Simulation summary

According to B2GP-PLYP-D3(BJ)//ωB97X-D3(BJ), the gas-phase dissociative electron attachment e⁻ + BMe2I → BMe2⁻ + I (remark: not checked against measurements) has a reaction threshold energy from thermochemistry at 0 K of 3.70 eV.
At the scalar-relativistic r²SCAN level, a two-atom system of uncharged H and Br in free space (spin treatment: unrestricted, state: lowest found) shows a ⟨S²⟩ at 0.05 Å of 0.00, a ⟨S²⟩ at 0.07 Å of 0.00, a ⟨S²⟩ at 0.1 Å of 0.00, a ⟨S²⟩ at 0.125 Å of 0.00, a ⟨S²⟩ at 0.15 Å of 0.00 and a ⟨S²⟩ at 0.2 Å of 0.00.
According to rev-vdW-DF2, CHNH on Si-terminated C54-TiSi₂(111) (remark: this method missed its lab check) has an energy of formation from CH₄(g), NH₃(g) and H₂(g) of 1.01 eV.
According to PBEsol (partly with r²SCAN force constants) + T-matrix and Boltzmann transport, interstitial Li in 3C-SiC (space group F-43m) (charge +1, no free-carrier scattering) (remark: the same calculation in r2SCAN missed its lab check on dopants that give free carriers; the defect's scattering is probably a little low; may not be converged in the phonon mesh) has a κ_lat(300 K) at a defect concentration of 1×10¹⁷ cm⁻³ of 483 W m⁻¹ K⁻¹, a phonon thermal conductivity at 300 K and a defect density of 1 × 10¹⁸ cm⁻³ of 481 W m⁻¹ K⁻¹, a κ_L at 300 K with 1 × 10¹⁹ defects/cm³ of 463 W m⁻¹ K⁻¹, a 300 K lattice thermal conductivity at a defect density of 1E20 cm-3 of 369 W m⁻¹ K⁻¹ and a lattice thermal conductivity at 300 K for a defect concentration of 1 × 10²¹ cm⁻³ of 210 W m⁻¹ K⁻¹.